First-principles data

Calculations on interstitial C near the interfaces of SiO2 on 4H-SiC(0001) and (000-1) (0.6 Å into the amorphous SiO2 from interface 2, the C face, (000-1), of 4H-SiC against SiO2, bonded to 1 C + 2 O at charge +2, bonded to 1 C + 1 H + 1 O + 1 Si at charge -2) with HSE06 (remark: one site in one model; this method missed its lab check) yield an isotropic part of the C-13 hyperfine tensor on the atom with the most spin, charge state -1 of 33.0 MHz.